DFT results

BeGeAs2 (space group I-42d), carriers: holes; PBEsol, with HSE06's band energies; hole mobility μ_h along the most favorable axis, calculated with full matrix elements 810 cm²/Vs; ab-plane hole mobility μ_h for tetragonal, trigonal or hexagonal symmetry 810 cm²/Vs; mobility of holes in the c direction for tetragonal, trigonal or hexagonal symmetry 660 cm²/Vs; p-type weighted mobility μ_p(m_d*/m_0)^(3/2) 200 cm²/Vs; momentum relaxation time τ_m for holes 150 fs; magnitude of the Seebeck coefficient at a hole concentration of 10¹⁸ cm⁻³ in that model 360 μV/K
CdAlAsSe (space group R3m), carriers: holes; PBEsol, with HSE06's band energies; hole mobility μ_h along the most favorable axis, calculated with full matrix elements 200 cm²/Vs; ab-plane hole mobility μ_h for tetragonal, trigonal or hexagonal symmetry 200 cm²/Vs; mobility of holes in the c direction for tetragonal, trigonal or hexagonal symmetry 68 cm²/Vs; p-type weighted mobility μ_p(m_d*/m_0)^(3/2) 46 cm²/Vs; momentum relaxation time τ_m for holes 44 fs; magnitude of the Seebeck coefficient at a hole concentration of 10¹⁸ cm⁻³ in that model 370 μV/K